| formula | system | theory | remark | activation barrier from the adsorbed reactant [eV] |
|---|---|---|---|---|
| scission of surface-bound CHCHCCHCHC into surface-bound CHCHCCH and CHC on Rh(100) | - | optB88-vdW//rev-vdW-DF2 | the same calculation in rev-vdW-DF2 missed its lab check | 1.10 |
| CH$_3$CH(CH$_3$)OH* → CH$_3$CH(CH$_2$)OH* + H* step on the (0001) facet of Ru precovered with 2.9 TMM per nm² | 1.02 nm² cell, tmm: trimethylenemethane | RPBE//rev-vdW-DF2 | the reactant is unbound in this method, so this means little | 2.75 |
| MoCl$_4$* → MoCl$_3$* + Cl* on Mo(110) precovered with 7.1 NH/nm² | periodic surface cell of 1.12 square nanometres | rev-vdW-DF2 | this method missed its lab check on clean surfaces' barriers; the layer rearranges into a higher form than its reference, and a lower one may exist; it may split as it lands; the layer has a lower arrangement that the search missed; the search may have missed a lower arrangement of the layer | 0.31 |
| reaction Ir(EtCp)(cod)* → Ir(cyclo[C(CHCH3)CHCHCHCH])(cod)* + H* on Ir(211) precovered with 7.7 NH per nm² | 1.82 nm² cell, cod: 1,5-cyclooctadiene | rev-vdW-DF2 | this method missed its lab check on clean surfaces' barriers; an adsorbed state may be short-lived | 1.49 |